Simulation summary

Crystal  System  Functional  Remark  Result
aqueous reaction of H2SO4 with Si(NH2)2(OH)–NHSiH3 (a molecular model of silicon nitride) to cleave the Si–N linkage  3 additional explicit water molecules, 1 M preassociated etchant, associative pathway  ωB97M-V/C-PCM//B3LYP-D4  this method missed its lab check  Gibbs energy of the reactant complex relative to the separated reactants (25 °C) -32.3 kJ/mol; Gibbs energy of the first transition state relative to the separated reactants (Si-O forms and H transfer, 25 °C) -23.6 kJ/mol; Gibbs energy of the first intermediate relative to the separated reactants (adduct, 25 °C) -86.7 kJ/mol; Gibbs energy of the second transition state relative to the separated reactants (Si-O forms, 25 °C) -65.5 kJ/mol; Gibbs energy of the second intermediate relative to the separated reactants (adduct, 25 °C) -77.5 kJ/mol; Gibbs energy of the third transition state relative to the separated reactants (Si-O breaks and H transfer, 25 °C) -71.1 kJ/mol
gas-phase reaction ZrCp2(OEt)2 → ZrCp2(OEt) + OEt  -  PBE0-D3(BJ)  not checked against measurements  bond dissociation enthalpy at 298 K 372.7 kJ/mol; reaction entropy at 298 K and 1 bar 216 J/(mol K)
wurtzite GaN alloyed with Ca and Nb at 33.3% and 16.7% of the cation sites, respectively  zero stress, single Ga24Ca16Nb8N48 SQS, monodomain state  HSE06 hybrid DFT  the same calculation in r2SCAN+rVV10 missed its lab check; uncertain, as one strain is very soft; functionals disagree widely  piezoelectric constant d33 5.1 pm/V
reaction ZnCl(O2CH)(g) + e⁻ → ZnCl⁺(g) + O2CH(g) + 2e⁻  -  PBE0-D3(BJ)//ωB97X-D3(BJ)  not checked against measurements  thermochemical threshold energy at 0 K 13.17 eV